barium monoferrite (BaFe2S4): theory against experiment

Lattice constant c
- calculated, r²SCAN: 5.341 Å
- calculated, HSE: 5.543 Å
- calculated, GGA-PBE: 5.214 Å
- experiment: 5.292 Å (β)

Lattice constant a
- calculated, GGA-PBE: 7.757 Å
- calculated, HSE: 7.809 Å
- calculated, r²SCAN: 7.74 Å
- experiment: 7.678 Å (β)